1. IrF$_{6}$* + B* -> IrF$_{5}$* + BF* on Ir (211): rev-vdW-DF2 Ir–F distance in the transition state, breaking bond 2.01 angstrom, F-B bond length in the transition state (forming bond) 2.52 angstrom, transition-state imaginary-mode wavenumber with immobile slab atoms, sign dropped 43 cm-1, transition-state net Bader charge of the adsorbate -0.84 e, ZPE(TS) − ZPE(reactant state) -0.01 eV